First-principles data

An In atom (neighbours O at 2.10, 2.11, 2.17, 2.43, 2.44 and 2.55 Å; H at 1.96 Å; nearest metal Ga at 3.20 Å; 1.96 Å from the defect) at interstitial H (charge -1; as H on metal; nearest metals In at 2.0 Å, In at 2.0 Å, Ga at 3.0 Å, Ga at 3.2 Å and In at 3.5 Å) in amorphous In-Ga oxide (In:Ga = 2:1) was studied in LAK ΔSCF on r2SCAN geometries (remark: not checked against measurements; a learned potential made the glass; usually not the lowest form at this charge; includes a lasting rearrangement of the glass; without the cell's charged background, about 0.2 eV higher per unit of positive charge), where its core-level In 3d binding-energy shift (relative to its element's mean in the defect-free film) equals -0.15 eV.
an extra Ni atom in phosphosilicate glass with one P to eight Si (Fermi level at mid-gap) was studied in DD-PBE0 on r2SCAN geometries (remark: not checked against measurements; the glass is a bond-switching model), where its most stable charge state equals 1 e.
lithium- and zirconium-codoped wurtzite GaN, with 8.33% and 16.7% of cation sites occupied, respectively (σ = 0, single SQS configuration, Ga36Zr8Li4N48) was studied in DFT-HSE06 (remark: this method missed its lab check), where its calculated band gap (counting any defect levels) equals 2.41 eV.
Within DFT-PBEsol, polar orthorhombic (Pca21) HfO2 with Y on 12.5% of the cation sites and compensating vacancies on 3.12% of the O sites, with the dopants filling adjacent cation planes in turn, normal to the polar phase's b axis (stress-free, Hf28Y4O62 cell) is found to have a lattice constant a of 5.227 Å, a lattice constant b of 5.066 Å and a lattice constant c of 5.087 Å.
the gas-phase dissociative electron attachment e⁻ + In(NH2)(NHtBu)2 → In(NHtBu)2⁻ + NH2 was studied in r2SCAN-D4//ωB97X-D3(BJ) (remark: not checked against measurements), where its thermochemical threshold energy at 0 K equals 0.87 eV.
The reaction SnH4(g) → SnH3* + H* (dissociative adsorption) at the two atoms of the upper terrace's last dimer (bare Si and bare Si) on otherwise H-saturated Si(001)(2×1) containing rebonded SB steps (4.73 nm² simulation cell) was studied in r2SCAN+rVV10, where its zero-point correction to the adsorption energy before reaction equals 0.03 eV and its zero-point correction to the reaction energy (from the separated reactants to the product) equals 0.07 eV.
Within r2SCAN + transition-state theory with a kT/h prefactor, a Ga dangling bond (backed by two As and one O) near the interface of Al2O3 on cation-terminated In0.5Ga0.5As(001) (0.5 Å into the In0.5Ga0.5As from interface 2, the lower cation-terminated (001) face of In0.5Ga0.5As against Al2O3, total charge 0, reaction: Ga-H → bare Ga + H on a nearby anion) (remark: one path at one site in one model; not checked against measurements) is found to have a log10 of the zero-point-corrected forward rate per second (at 125 °C) of -0.6 and a log10 of the zero-point-corrected forward rate per second (at 400 °C) of 5.2.
Within r2SCAN on HSE06 geometries, the complex formed by a substitutional lanthanum impurity at the hafnium site and a substitutional lutetium impurity at the hafnium site in monoclinic HfO2 in P21/c (charge -1, spin 1/2, about C1 symmetry, nucleus: Lu with 7 O at 2.13 to 2.47 Å, part of the defect, 2.14 Å from the atom with the most spin) (remark: this charge is never the stable one; the isotropic part lacks core polarization) is found to have an isotropic ¹⁷⁵Lu hyperfine coupling a of -39.9 MHz and an axial ¹⁷⁵Lu hyperfine coupling b (A∥ = a + 2b) of 4.68 MHz.
Within one-shot HSE06 on r2SCAN+rVV10 orbitals and geometries, a t-ZrO2 (101) slab in vacuum (P42/nmc, 6 cation layers) (indexed on a 3.6 × 3.6 × 5.2 Å cell, with 2 H2O taken up on each face, doped with 1 Ge for Zr per 45 Å² cell, dopants in the second cation layer) (remark: the same calculation in r2SCAN+rVV10 missed its lab check) is found to have a segregation energy from the film's middle (negative if favorable) of -0.380 eV per Ge.
Within DFT-HSE06, O on F's site next to O on F's site in CaF2 in Fm-3m (in its lowest form at each charge) (remark: not checked against measurements) is found to have a relaxation volume (charge +1, Fermi level at the valence band top) of 7.8 Å³ and a relaxation volume (charge +1, Fermi level at the conduction band bottom) of 20.0 Å³.
Within r2SCAN molecular dynamics, one impact of a neutral 5 eV H atom on a-Si3N4 with F and NH after structural rearrangement (θ = 0°, impact point 0.1 Å from the uppermost Si atom, impact parameter 0.69 Å to an F at +0.6 Å and 0.10 Å to an Si at −0.8 Å relative to the top, Ts = 0 K, at the instant of maximum projectile force) (remark: the total energy wasn't well conserved; one trajectory, not a mean; a learned potential made the glass) is found to have a kinetic energy of the projectile of 0.51 eV.
Within DFT-r2SCAN, an O atom (bonded to 1 Ga and 2 Zn; 3.90 Å from the defect) at an O vacancy (charge +2; the missing O was bonded to 2 Ga and 1 Zn; nearest metals Ga at 1.9 Å, Zn at 2.6 Å, Ga at 2.6 Å, Ga at 3.3 Å and Zn at 3.4 Å) in In-Ga-Zn oxide (amorphous, 1:3:2 metal atomic ratio) (remark: such values missed their lab check; a learned potential made the glass) is found to have a quadrupole coupling C_Q of ¹⁷O of -2.91 MHz and a field-gradient asymmetry η of 0.81.
The complex formed by a substitutional calcium impurity at the yttrium site and a substitutional hafnium impurity at the yttrium site in cubic O3Y2 in Ia-3 (charge +1, spin 1/2, on the Y site with 6 O at a mean 2.28 Å and the Y site with 6 O at a mean 2.28 Å, about C1 symmetry, nucleus: O with 3 Y at 2.24 to 2.29 Å and 1 Ca at 2.35 Å, 2.95 Å from the atom with the most spin) was studied in DFT-HSE06, where its principal ¹⁷O hyperfine value (smallest in size) equals 1.67 MHz, its principal ¹⁷O hyperfine value (middle in size) equals 1.71 MHz, its principal ¹⁷O hyperfine value (largest in size) equals -12.1 MHz and its core-polarization part of the isotropic ¹⁷O hyperfine coupling equals 3.77 MHz.
one In adatom at the A step of Hf(0001), the step with a square microfacet was studied in transition-state theory on RPBE with PBEsol's prefactor (remark: the same calculation in r2SCAN+rVV10 missed its lab check on barriers; the slab's magnetism may be an artefact; only a scale, as the barrier is under 3 kT), where its rate per path of hopping on the terrace (250 °C) equals 1.5e+11 s⁻¹ and its rate per path of hopping on the terrace (400 °C) equals 2.7e+11 s⁻¹.
Within r2SCAN+rVV10, Pca2₁ Hf0.5Zr0.5O2 with 12.5% Ga on cation sites, compensated by vacancies on 3.12% of O sites (film constrained in plane to the (001) net of the polar phase, biaxially strained by +2%, own lowest-energy orientation, alloy modeled by one Hf14Zr14Ga4O62 SQS) is found to have a volume per cation site of 34.00 Å³ and a mean in-plane stress (positive if tensile) of 4.5 GPa.
Within r2SCAN + T-matrix and Boltzmann transport, a substitutional arsenic impurity at the gallium site in GaInO4Zn in R3m (ordered host, 1×10²⁰ defects per cm³ in charge state 0) (remark: this method missed its lab check; the real, disordered material conducts heat much less well; rough, as an atom is too loosely held to be harmonic) is found to have a mean phonon-defect scattering rate from the force-constant change alone (0.5 THz) of 0.088 ns⁻¹, a mean phonon-defect scattering rate from the force-constant change alone (1 THz) of 2.2 ns⁻¹ and a mean phonon-defect scattering rate from the force-constant change alone (1.5 THz) of 38 ns⁻¹.
A Ga atom (neighbours O at 1.80, 1.82, 1.85 and 1.93 Å; nearest metal In at 3.00 Å; 3.06 Å from the defect) at interstitial H (charge +1; as a hydroxyl; nearest metals In at 2.5 Å, Ga at 2.5 Å, Ga at 2.7 Å, Ga at 3.1 Å and Ga at 3.1 Å) in a-In-Ga-O (cation ratio In:Ga = 1:1) was studied in DFT-r2SCAN (remark: such values missed their lab check; a learned potential made the glass; includes a lasting rearrangement of the glass), where its quadrupole coupling C_Q of ⁷¹Ga equals 20.3 MHz and its field-gradient asymmetry η equals 0.17.
Mo on Ga's site in beta-Ga2O3 in C2/m (on the Ga site with 6 O neighbours at a mean 2.00 Å, net spin 0 μB at charge +3 and 1 μB at charge +2, in a metastable form at charge +3) was studied in DFT-HSE06, where its mass-weighted displacement ΔQ between the charge states (+3/+2) equals 2.60 amu^½ Å and its largest displacement of an atom between the charge states (+3/+2) equals 0.13 Å.
the reaction Al(N(CH3)2)F* → Al(N(CH3)2)* + F* on Al-terminated D023-ZrAl3(110) was studied in r2SCAN+rVV10//rev-vdW-DF2 (remark: this method puts whole depositions too far uphill), where its reaction energy (each species adsorbed separately) equals 0.44 eV.
vacant O site near the boundary between non-crystalline ZrO2 and non-crystalline SiO2 (3-coordinated site (all Zr) in amorphous ZrO2, 1.3 Å away from interface 2) was studied in DFT-HSE06 (remark: one site in one model; one charge is only metastable; the glass itself may hold the carrier; the defect moves or rebonds away from this site; a nearby site is lower; a lower state of another sort isn't counted; a lower structure may be missing; this method missed its lab check), where its transition level above valence band of amorphous ZrO2 (+2/+1) equals 5.40 eV, its transition level below conduction band of amorphous ZrO2 (+2/+1) equals -0.33 eV, its transition level above valence band of amorphous SiO2 (+2/+1) equals 5.88 eV and its transition level below conduction band of amorphous SiO2 (+2/+1) equals 1.60 eV.
Within r2SCAN ΔSCF on r2SCAN+rVV10 geometries, a Ti atom (in Cl3Ti; bonded to 3 Cl, and to 4 Al of the surface) of the adsorbed product of the step TiCl4 → TiCl3* + Cl* on adsorbate-free Al (111) facet (surface coverage 0.91 nm⁻²) (remark: not checked against measurements; the product may have lower forms; less sure for a transition metal in a compound) is found to have a core-level Ti 2p3/2 binding-energy shift (relative to Ti bonded to 4 Cl in gaseous TiCl4, after adding the adsorbate-free surface's work function) of -7.05 eV, an initial-state part of the Ti 2p3/2 shift (relative to Ti bonded to 4 Cl in gaseous TiCl4, after adding the adsorbate-free surface's work function) of -2.39 eV and a final-state (screening) part of the Ti 2p3/2 shift (relative to Ti bonded to 4 Cl in gaseous TiCl4, after adding the adsorbate-free surface's work function) of -4.66 eV.
The complex formed by a substitutional germanium impurity at the aluminum site and a substitutional zirconium impurity at the aluminum site in alpha-Al2O3 in R-3c (charge -1, spin 1/2, about C3 symmetry, nucleus: O with 4 Al at 1.86 to 1.98 Å, 3.03 Å from the atom with the most spin, mean of 3 alike) was studied in PBEsol on HSE06 geometries, where its isotropic ¹⁷O hyperfine coupling a equals -20.1 MHz, its axial ¹⁷O hyperfine coupling b (A∥ = a + 2b) equals -2.07 MHz, its quadrupole coupling eQVzz/h of ¹⁷O equals 2.09 MHz and its net spin on the atom (in its Voronoi cell) equals 0.027 electrons.
a single Zr adatom on the Ta(110) surface was studied in DFT-PBEsol (remark: the same calculation in r2SCAN+rVV10 missed its lab check on metal adatoms), where its adsorption energy from the free atom (negative if bound) equals -6.405 eV.
A Cl atom (bonded to Mo) of intact adsorbed MoO2Cl2 on bare (111) slab of bixbyite-phase In2O3 (surface coverage 0.56 nm⁻²) was studied in r2SCAN+rVV10 (remark: at best metastable, as a reacted form is lower), where its bond length Cl-Mo equals 2.29 Å and its height above the adsorbate-free surface's top heavy atom equals 3.7 Å.